Simulation summary

cubic Al2PdRh (No. 225)
functional: PBEsol
magnetic moment: 0.00 Bohr magnetons per atom